Calculated properties

| Formula | Space group | System | Functional | Remark | Result |
|---|---|---|---|---|---|
| monoclinic HfO2 | P21/c | C on O's site, charge +3, spin 1/2, on the O site with 3 Hf at a mean 2.08 Å, about C1 symmetry, nucleus: Hf with 6 O at 2.06 to 2.19 Å and 1 C at 2.31 Å, 2.31 Å from the atom with the most spin | DD-PBE0 on HSE06 geometries | the isotropic part lacks core polarization | ¹⁷⁷Hf Fermi contact hyperfine interaction 18.1 MHz; b(¹⁷⁷Hf) in A∥ = a + 2b 11.1 MHz |
| amorphous Hf2Si2O5N2 | - | reaction Si-N + NH3 → Si-NH2 + H-N of one molecule with one Si-N bond, mean over 3 typical bonds | r²SCAN+rVV10 | barely checked against measurements; a learned potential made the glass; probably about 0.2 eV too low, to judge by coupled cluster on molecules; the search is unsure in glasses with a metal; at some sites the attacked bond doesn't fully break; at some sites a higher saddle may lie on the way | transition state energy E<sub>TS</sub> (referenced to the free gas and pristine glass) 2.12 eV |
| adsorbate-free Cu (111) facet | - | O atom (bonded to 3 Cu of the surface) of adsorbed atomic O, coverage = 1.14/nm2 | RPBE ΔSCF on r²SCAN+rVV10 geometries | not checked against measurements | O 1s BE shift from O with 2 bonded H neighbors in H<sub>2</sub>O vapor (WF of the adsorbate-free surface added) -6.47 eV |
| isolated slab with 6 metal-atom layers built from bulk ferroelectric Pca21 ZrO<sub>2</sub> in the (001) orientation | - | polar axis along c, under +1.5% biaxial strain, clean surfaces labeled by the as-cut polarization | PBEsol on r²SCAN+rVV10 geometries | not checked against measurements | E<sub>bulk</sub>(parent crystal, same strain) − E<sub>bulk</sub>(monoclinic P21/c, unstrained) 78.6 meV per cation |
| underdense amorphous InGaZnO<sub>4</sub> of density 5.24 g/cm³ | - | In atom (with a share of the trapped electrons; neighbours O at 2.04 and 2.19 Å; nearest metal In at 2.86 Å; 1.75 Å from the defect) at an O vacancy (charge 0; the missing O was bonded to 2 In and 2 Zn; nearest metals In at 1.8 Å, In at 2.2 Å, Zn at 2.5 Å and Zn at 2.6 Å) | HSE06 on r²SCAN geometries | such values missed their lab check, which had only other elements; a learned potential made the glass; the sign means little, as η is near 1 | quadrupole coupling constant C_Q of ¹¹⁵In -551 MHz; quadrupolar asymmetry parameter η<sub>Q</sub> 0.95 |
| L1₂-ordered Pt<sub>3</sub>Ag | - | (001) surface orientation, [100] transport direction, no grain boundaries, purely diffuse surface scattering | r²SCAN + a Boltzmann size-effect model | not checked against measurements; its bulk resistivity comes from a calculation that missed its lab check | line resistivity at 295 K (5 nm CD, aspect ratio 1) 26.3 uOhm cm; line resistivity at 295 K (10 nm CD, aspect ratio 1) 18.0 uOhm cm; line resistivity at 295 K (20 nm CD, aspect ratio 1) 13.5 uOhm cm |
| Ge | Fd-3m | - | RPBE | - | length of lattice vector a 5.818 Å |
| gas-phase reaction WOCl3 → WCl3 + O | - | - | r²SCAN-D4//PBE0-D3(BJ) | not checked against measurements | ΔH_298K of reaction 689.9 kJ/mol |
| CH<sub>3</sub>N(C)CH<sub>2</sub>C(CH<sub>2</sub>)O* on Ni(111) | - | - | rev-vdW-DF2 | - | total net Bader charge summed over the adsorbate atoms -0.78 e; work function shift on adsorption at 1 adsorbate per 0.85 nm² -1.38 eV; ω<sub>max</sub> of the adsorbate (harmonic) 3041 cm⁻¹ |
| rutile GeO2 | P42/mnm | P on Ge's site | r²SCAN with HSE06 band edges + a hydrogenic model with r²SCAN's band mass | the host's gap may be too narrow; this method missed its lab check | transition level ε(1+/0) measured from the VBM 3.73 eV; transition level ε(1+/0) measured down from the CBM 0.02 eV |
| aqueous conversion of [Zn(C6H5N3)(H2O)5]²⁺ (octahedral, singlet, ligand bound by 1 ring N, protonated at ring N) to [Zn(C6H5N3)(H2O)4]²⁺ (trigonal bipyramidal, singlet, ligand bound by 1 ring N, protonated at ring N) | - | balanced by liquid water; ligand, in any protonation state: benzotriazole | LC-ωPBE-D3(BJ)/SMD//B3LYP-D4 with no outer waters | not checked against measurements | ΔG⦵ at 25 °C 5.1 kJ/mol |
| reaction 5 Nb(CH3O)5(g) + 3 SiHCl3(g) → Nb5Si3(s) + 25 CO(g) + 69/2 H2(g) + 9 HCl(g) | - | - | rev-vdW-DF2 | this method missed its lab check, putting depositions too far uphill | ΔE<sub>rxn</sub> (electronic) 57.46 eV; reaction Gibbs energy at 200 °C with all gaseous species at partial pressures of 1 bar 10.40 eV; reaction Gibbs energy at 300 °C with all gaseous species at partial pressures of 1 bar 2.54 eV; reaction Gibbs energy at 400 °C with all gaseous species at partial pressures of 1 bar -5.37 eV |
| low-cristobalite SiO<sub>2</sub> (101) facet terminated by single silanols at 4.9/nm² | - | Cl atom (in Cl3HTa; bonded to Ta; Cl-Ta 2.35 Å; one of 2 alike) of the adsorbed product of the step O-TaCl4* + SiH4 → O-TaHCl3* + SiH3Cl (earlier: TaCl5 binds at O-H and loses Cl as HCl), coverage = 0.61/nm2 | HSE06 ΔSCF on r²SCAN+rVV10 geometries | its lab check passed, but had no case like this; the product may have lower forms | binding energy E<sub>b</sub> of the chlorine 2p3/2 level with respect to the vacuum level of the surface without adsorbates (calibrated to one measured line) 204.93 eV |
| neutral Ni atom interacting with a neutral Zn atom in vacuum | - | spin treatment: unrestricted, state: lowest found | scalar-relativistic r²SCAN | - | total spin squared ⟨S²⟩ at an interatomic distance of 1.2 Å 0.60; total spin squared ⟨S²⟩ at an interatomic distance of 1.3 Å 0.29; total spin squared ⟨S²⟩ at an interatomic distance of 1.4 Å 0.00; total spin squared ⟨S²⟩ at an interatomic distance of 1.5 Å 0.00; total spin squared ⟨S²⟩ at an interatomic distance of 1.6 Å 0.00; total spin squared ⟨S²⟩ at an interatomic distance of 1.8 Å 2.03 |
| Ga<sub>2</sub>O<sub>3</sub> in the amorphous state | - | Ga atom (bonded to 5 O at 1.89 to 2.00 Å), quenched structure 1, no defects | r2SCAN | such values missed their lab check; a learned potential made the glass | ⁷¹Ga quadrupolar coupling constant C_Q 18.5 MHz; quadrupolar asymmetry parameter η<sub>Q</sub> 0.20 |
| Si | - | Bi<sub>Si</sub>, optimal growth conditions for doping, Bi at 0 eV and Si at 0 eV on a chemical-potential scale where the pure elements are 0 | r²SCAN with HSE06 band edges | not checked against measurements | ΔE<sub>f</sub>(q = +1) with the Fermi energy at the VBM 0.85 eV; defect formation energy with E<sub>F</sub> halfway between the VBM and CBM 1.42 eV |
| neutral Y atom interacting with a neutral Re atom in vacuum | - | lowest-energy electronic solution found, vs. two non-interacting atoms | scalar-relativistic Hartree-Fock | not checked against measurements | potential energy of interaction with the atoms 0.35 Å apart 9878.9 eV; potential energy of interaction with the atoms 0.4 Å apart 6792.3 eV; potential energy of interaction with the atoms 0.45 Å apart 4777.1 eV; potential energy of interaction with the atoms 0.5 Å apart 3378.8 eV; potential energy of interaction with the atoms 0.6 Å apart 1781.4 eV; potential energy of interaction with the atoms 0.7 Å apart 1020.5 eV |
| adlayer of vtms on Al-terminated θ-CuAl2(001) | - | 1.83 nm² cell, vtms: vinyltrimethylsilane, SiC5H12 | RPBE//rev-vdW-DF2 | not checked against measurements | E<sub>ads</sub> per adsorbate at 0.5 nm⁻² (average, negative = bound) -0.51 eV; E<sub>ads</sub> per adsorbate at 1.1 nm⁻² (average, negative = bound) -0.45 eV; E<sub>ads</sub> per adsorbate at 1.6 nm⁻² (average, negative = bound) -0.43 eV; E<sub>ads</sub> per adsorbate at 2.2 nm⁻² (average, negative = bound) -0.40 eV; E<sub>ads</sub> per adsorbate at 2.7 nm⁻² (average, negative = bound) -0.16 eV |
| hexagonal Li<sub>2</sub>ZnGe | P6<sub>3</sub>/mmc | r2SCAN-optimized geometry | r2SCAN | - | average Fermi velocity 7.54 ×10⁵ m/s |
| tetragonal (P42/nmc) ZrO2 with Gd on 6.25% of the cation sites, Si on 3.12% of the cation sites and compensating vacancies on 1.56% of the O sites | - | stress-free, one quasi-random Zr29Gd2SiO63 cell | r²SCAN+rVV10 | - | mean Born dynamical charge of Gd 4.07 e; mean Born dynamical charge of Zr 5.39 e; mean Born dynamical charge of Si 3.76 e; mean Born dynamical charge of O -2.67 e |
| In-Ga-Zn oxide (amorphous, 3:2:1 metal atomic ratio) | - | In atom (bonded to 5 O; 3.48 Å from the defect) at interstitial H (charge -1; as H on metal; nearest metals Ga at 1.6 Å, In at 2.5 Å, In at 2.7 Å, Ga at 3.2 Å and Ga at 3.3 Å) | r2SCAN | not checked against measurements; a learned potential made the glass; usually not the lowest form at this charge; includes a lasting rearrangement of the glass; without the cell's charged background, about 0.2 eV higher per unit of positive charge; with the core hole its sign may differ | initial-state In 1s core-level shift (CLS) from the mean In binding energy in the defect-free film 0.18 eV; initial-state contribution to the In 1s binding energy shift, referenced to the same atom with no defect present 0.10 eV |
| the reaction H2* → 2 H* on Mo(110) precovered with 10.7 O per nm² | - | 1.12 nm² cell | harmonic transition-state theory on rev-vdW-DF2 | this method missed its lab check on clean surfaces' barriers; the layer has a lower arrangement that the search missed | lg(k<sub>fwd</sub>/s⁻¹) at 200 °C 11.7; lg(k<sub>fwd</sub>/s⁻¹) at 300 °C 11.9; lg(k<sub>fwd</sub>/s⁻¹) at 400 °C 12.0; log10 of the unblocked reaction probability per gas-surface encounter at 300 °C (no blocking by the layer) -1.2 |
| HfO<sub>2</sub>/SiO<sub>2</sub> on strained Si<sub>0.75</sub>Ge<sub>0.25</sub>(001) with the in-plane lattice constant of Si | - | Si dangling bond (backed by two Ge and one O) with P in place of the Si (charge 0; 0.3 Å into the Si0.75Ge0.25 from the Si0.75Ge0.25/SiO2 interface at the channel's lower face; nearest its centre are P at 0.0 Å, O at 1.6 Å and Ge at 2.4 Å) in a stack | PBEsol on HSE06 geometries | atoms' shifts narrowly missed their lab check; one small model of the interface; the alloy is an ordered stand-in | defect-induced initial-state ΔE<sub>B</sub>(Ge 2p) for one atom at a distance of 4.0 Å from the defect center 0.01 eV; defect-induced initial-state ΔE<sub>B</sub>(O 1s) for one atom at a distance of 4.0 Å from the defect center -0.03 eV; mean initial-state O 1s core-level shift (CLS) in binding energy due to the defect for 2 atoms at 4.1 Å from its centre 0.02 eV; defect-induced initial-state ΔE<sub>B</sub>(O 1s) for one atom at a distance of 4.2 Å from the defect center 0.00 eV; defect-induced initial-state ΔE<sub>B</sub>(Si 2p) for one atom at a distance of 4.3 Å from the defect center 0.03 eV; defect-induced initial-state ΔE<sub>B</sub>(O 1s) for one atom at a distance of 4.4 Å from the defect center 0.02 eV |
| (0001) surface of fluorinated α-Al<sub>2</sub>O<sub>3</sub>, 10.2 F atoms/nm² | - | reaction Al* + 3 F* + C2H6(g) → Al vacancy + AlF2(C2H5)(g) + HF(g) at a top Al atom (originally bonded to 3 F and 3 O), reconstructed surface, 1.37 nm² cell | r²SCAN+rVV10 | this method missed its lab check on which materials etch; the starting site has a lower form; the surface has many rebuilt forms, and lower ones may exist | overall reaction energy per removed atom 6.60 eV |